Calculations on Cl8KPbPu2 (space group P2/m, No. 10) with r2SCAN+U yield a heat of formation of -2.11 eV atom⁻¹.